- interstitial H at the Σ5 (310)[001] symmetric tilt grain boundary in fluorite CoSi2, 1.12 solute atoms per nm²: DFT (r2SCAN) (remark: a lower structure may exist) d_min(H-Co) 1.61 Å, d_min(H-Si) 1.93 Å, hydrogen solute charge by Bader partitioning -0.23 e, Δδn (normal expansion, relative to clean GB) 0.02 Å
- cobalt (Co) [Fm-3m], H_i, ferromagnetic, energetically preferred site, H with 6 Co neighbors: RPBE shortest H-Co interatomic distance 1.82 Å, distance from H to the nearest ideal Co lattice site 1.78 Å